crystal	system	functional	remark	change in adsorption energy from the clean surface (positive if weaker) [eV]
HCO adsorbed on Ru(10-15) precovered with 1.2 chd per nm²	1.69 nm² cell, chd: 1,3-cyclohexadiene	r2SCAN+rVV10//rev-vdW-DF2	the same calculation in rev-vdW-DF2 missed its lab check on clean surfaces; the clean surface's cell may differ in width	0.25